Hf(NH$_2$)(HF)F$_2$ on Hf/N-terminated HfN(100) by rev-vdW-DF2 (remark: some starts fell apart, so it may be short-lived) => Hf-N bond length within the adsorbate 2.16 Å, N-H bond length within the adsorbate 1.03 Å